electron-attachment-induced cleavage of vapor-phase MoCl3(NH2) into neutral MoCl2(NH2) and the atomic chlorine anion by r2SCAN-D4//ωB97X-D3(BJ) (remark: not checked against measurements) -> thermodynamic threshold energy at 0 K 0.01 eV